Crystal	Symmetry	System	experiment	Theory	Remark	Result
tantalum oxide Ta2O5	I4/mmm, tetragonal	-	-	DFT (PBEsol)	doubtful	hole effective mass (harmonic mean over directions) 1.502 m₀
ordered Si0.5Ge0.5	P3m1, trigonal	+1.5% shear strain between [1-100] and [0001]	-	DFT (PBEsol)	doubtful: the gap is so narrow that the bands may be inverted	hole effective mass (harmonic mean over directions) 0.138 m₀
bismuth sulfide Bi2S3	-	freestanding sheet, -1% biaxial strain in its plane	-	DFT (r2SCAN)	doubtful	hole effective mass (harmonic mean over directions) 0.619 m₀
GePbO2	P4mm	-	-	DFT (PBE)	-	hole effective mass (harmonic mean over directions) 1.089 m₀
BiSbSeTe2	R3m	-	-	TASK	-	hole effective mass (harmonic mean over directions) 0.069 m₀
PbHg2Zn2S5	Imm2	on the lattice of CdHg2Zn2S5	-	DFT (PBE)	-	hole effective mass (harmonic mean over directions) 5.213 m₀
cesium platinum carbide Cs2PtC2	P-3m1, trigonal	-	-	DFT (PBEsol)	doubtful	hole effective mass (harmonic mean over directions) 0.358 m₀
ordered Mg0.375Zn0.625O	Cm, monoclinic	-1.5% biaxial strain in the (100) plane	-	DFT (PBEsol)	-	hole effective mass (harmonic mean over directions) 0.701 m₀; strain energy per atom 3.681 meV per atom; mean in-plane stress σ∥ (positive = tensile) -3.203 GPa
scandium indium oxide ScInO3	C2/m, monoclinic	-	-	RPBE	-	hole effective mass (harmonic mean over directions) 2.774 m₀
zinc aluminum tin oxide Zn3Al2SnO8	Cm, monoclinic	-	-	r2SCAN+D3(BJ)	doubtful	hole effective mass (harmonic mean over directions) 2.009 m₀
TiO2	P42/nmc	-	TiO2 (anatase, I41/amd): hole mass 0.8 m_e (298 K)	DFT (LDA)	doubtful	hole effective mass (harmonic mean over directions) 1.030 m₀
PbFCl-type BaFCl	-	at 1 GPa	-	rSCAN	-	hole effective mass (harmonic mean over directions) 1.553 m₀
strontium zirconium tin oxide Sr2ZrSnO6	I4/m, tetragonal	-	-	PW91	doubtful	hole effective mass (harmonic mean over directions) 2.309 m₀
gallium sulfide GaS	P63mc, hexagonal	+3.38% shear strain between [1-100] and [11-20]	-	r2SCAN+rVV10	-	hole effective mass (harmonic mean over directions) 0.425 m₀
cubic AlAs	-	+3% shear strain between [001] and [110]	-	mBJ	-	hole effective mass (harmonic mean over directions) 0.314 m₀
yavapaiite-type SnBaP2O8	-	-	-	DFT (PBE)	doubtful	hole effective mass (harmonic mean over directions) 2.395 m₀